First-principles data

Mg2Zn8Se2Te5S3 (space group Pm) by PBEsol -> orientationally averaged effective hole mass (harmonic average) 0.281 m₀, mixing energy relative to MgZn4SeTe4 and MgZn4SeS4 in the R3m structure 14.79 meV per atom
Cd2ZnSeTe2 (space group Cmc21), (010) surface, 7.6 Å film by r2SCAN -> electron affinity (EA) 3.79 eV
La2GaAl2Ge (11-20) surface (space group P-6m2), d_slab = 8.6 Å by r2SCAN -> γ_surf 1.24 J/m²
LaCo2 (11-20) surface (space group P6/mmm), d_slab = 5.8 Å by HSE06 (remark: doubtful: it includes the strain energy of another functional's geometry) -> γ_surf 0.91 J/m²
MgCd3S2Se2 (space group Fmm2), As substituting for S, 1 in 8 by PBEsol -> net spin magnetic moment per cell 0.999 μ_B, largest atomic spin magnetic moment 0.307 μ_B
Ca2CdBi2 (100) surface (space group Cmc21), d_slab = 9.5 Å by PBEsol -> electron affinity (EA) 3.67 eV
TaNbW6S12Se4 (space group Imm2) by SevenNet-0 (machine-learned potential) (remark: doubtful: it includes the strain energy of another functional's geometry) -> formation enthalpy -0.81 eV/atom
Cd2Zn3Se5 (space group Cm), Fe substituting for Zn (site 1 of 2), 1 in 9 by r2SCAN -> unit-cell parameter a 7.162 Å, cell length b 20.80 Å, c lattice constant 4.117 Å, average of the 4 shortest interatomic distances from the doping site 2.477 Å, change in average atomic volume 0.072 %
Ag14GaSn (space group Amm2), V_Ag (q = 0) (site 6 of 7), 32 atoms per supercell, pure elements as reference by r²SCAN+SOC (remark: doubtful: it includes the strain energy of another functional's geometry) -> E_form 0.35 eV
Sr2Pt2In (100) surface (space group C2/c), d_slab = 19.9 Å by PBEsol -> workfunction 2.92 eV
GdSI (space group Pmmn) by rVV10+SOC -> net magnetic moment μ 2.32 μ_B/atom
MgVF6 (space group R-3) by r2SCAN -> unit-cell parameter a 5.111 Å, c lattice constant 13.29 Å
Ba3Dy2O5Cl2 (space group Fmmm) by PBEsol -> unit-cell parameter a 6.189 Å, cell length b 6.190 Å, c lattice constant 24.73 Å
Sr3RuO5 (space group Immm) by PBEsol -> average volume per atom 14.3 Å³/atom
YPS (space group Pnma), Ti_Y (site 2 of 2), substituted fraction x = 1/16 by r2SCAN -> unit-cell parameter a 5.341 Å, cell length b 5.279 Å, c lattice constant 16.66 Å, average of the 9 shortest interatomic distances from the doping site 2.813 Å, change in average atomic volume -2.228 %
Ta4WC5 (100) surface (space group C2/m), d_slab = 4.5 Å by r2SCAN -> γ_surf 3.40 J/m²
CrAlF6 (11-20) surface (space group R-3), d_slab = 7.4 Å by HSE06 -> calculated electronic band gap 4.42 eV
CoSn2 (space group I4/mcm), Mn substituting for Co, 1 in 8 by PET-OMat-S (machine-learned potential) -> substitution energy E_sub 0.22 eV
Ir4Rh4Ni, (110)-cut slab, ~11 Å thick, indexed on the ordered crystal's axes, outermost Ir replaced by Zn by r2SCAN -> electronic density of states near the Fermi level (within about 0.2 eV) 1.260 states/eV per atom
Ta2RuNiSn2 (space group I-42d), (110) surface, 4.3 Å film by HSE06 (remark: doubtful) -> electron affinity (EA) 4.07 eV
Cu2HgSiS4 (space group Pmn21), Fe_Hg, substituted fraction x = 1/4 by PBEsol -> net spin magnetic moment per cell 4 μ_B, largest atomic spin magnetic moment 3.034 μ_B
MgAg6Bi (space group P-6m2), neutral Ag vacancy (site 1 of 2), 24-atom cell, from the pure elements by PET-OMat-S (machine-learned potential) -> E_form 0.39 eV
HgZn4S2Te3 (space group R3m) by HSE06 -> calculated electronic band gap 0.27 eV
low-pressure magnesium boronitride, Ru_Mg (4-fold site), substituted fraction x = 1/18 by PBEsol -> net spin magnetic moment per cell 4 μ_B, largest atomic spin magnetic moment 2.081 μ_B
rock salt indium monophosphide (space group Fm-3m) by HSEsol (remark: doubtful) -> electronic density of states near the Fermi level (within about 0.4 eV) 0.336 states/eV per atom
MnZnFe4O8 (space group F-43m), Pt substituting for Fe, 1 in 8 by PBEsol (remark: doubtful: the cells may be in different spin or electronic states, so their differences needn't come from the stated change) -> electronic density of states near the Fermi level (within about 0.4 eV) 0.622 states/eV per atom, spin polarization ratio near the Fermi energy -23.01 %, net spin magnetic moment per cell 28.18 μ_B
Ga3Al5N7As (space group Cm), neutral Li interstitial, 32-atom cell, from the pure elements by r2SCAN (remark: doubtful: the cell may not be fully relaxed) -> E_form 1.87 eV
In2Ga3P5 (100) surface (space group I-4m2), d_slab = 5.9 Å by HSEsol+SOC (remark: doubtful: it includes the strain energy of another functional's geometry) -> γ_surf 0.90 J/m²
Co4Ga3Sn (space group R-3m), neutral Co vacancy (next to 6 Co, 7 Ga and 1 Sn), 32-atom cell by PBEsol -> electronic density of states near the Fermi level (within about 0.4 eV) 0.582 states/eV per atom, spin polarization ratio near the Fermi energy 0.58 %, largest atomic spin magnetic moment 0.628 μ_B
Ba2CaPbTi4O12 (space group Fmm2) by evGW0@r²SCAN -> calculated electronic band gap 4.48 eV
Sc3Pd2In3 (10-10) surface (space group P-62m), d_slab = 19.2 Å by HSE06 -> workfunction 3.61 eV
Sr2HfTe4 (010) surface (space group Pbam), d_slab = 13.1 Å by LDA (remark: doubtful: it includes the strain energy of another functional's geometry) -> γ_surf 0.60 J/m²